Compound, Space group, Method, Shear modulus (Hill average) [GPa], Young's modulus (Hill average) [GPa], Poisson's ratio (Hill average), Longitudinal speed of sound in a polycrystal [km/s], Transverse speed of sound in a polycrystal [km/s], Elastic Debye temperature [K]
TiBa₂STe₂Se, Immm, PET-MAD-S 1.6 (machine-learned potential), 20.66, 53.76, 0.301, 3.691, 1.968, 209.2